DFT results

When a neutral Sr monovacancy in strontium copper fluoride SrCuF4 [I4/mcm] (simulation box of 24 atoms) is calculated with AM05, the cell spin magnetic moment is 2 μB and the maximum atom-resolved spin moment is 0.365 μB.

We ran PBEsol on the (110) surface plane of nickel arsenide Ni5As [C2/m] (d_slab = 8.1 Å) and found that its density of states within about 0.2 eV of the Fermi energy is 1.536 states/eV per atom.

We ran PBEsol on Ag3AuAl4O8 [Imm2] and found that its volume per atom is 11.0 Å^3/atom.

When the (110) surface plane of manganese aluminum silicide MnAlSi [I4mm] (d_slab = 4.2 Å) is calculated with PBEsol, the magnetic moment is 0.66 μ_B/atom.